Task: estimate the r2SCAN with spin–orbit coupling result for Ca<sub>3</sub>O<sub>2</sub>(SO<sub>4</sub>) [Cmc2<sub>1</sub>].
Answer: r²SCAN energy gap with spin-orbit interaction 3.43 eV

Task: estimate the r²SCAN result for SrCa5Au6 [Cmmm].
Answer: D(E<sub>F</sub>) with spin-orbit interaction 0.65 per eV per atom

Q: What does r²SCAN give for Co<sub>2</sub>Ni<sub>2</sub>Pt<sub>7</sub> [P-1]?
A: The ρλ along the worst axis is 13.2 ×10⁻¹⁶ Ω m² and the charge-current spin polarization P<sub>j</sub> is 36 %.

Q: What does r²SCAN give for Ba<sub>2</sub>Pd<sub>3</sub>Ga<sub>5</sub> [Ibam]?
A: The barium 5d density of states at the Fermi energy per eV per barium atom is 0.45, the palladium 4d density of states at the Fermi energy per eV per palladium atom is 0.22, the gallium 4s density of states at the Fermi energy per eV per gallium atom is 0.047 and the gallium 4p density of states at the Fermi energy per eV per gallium atom is 0.43.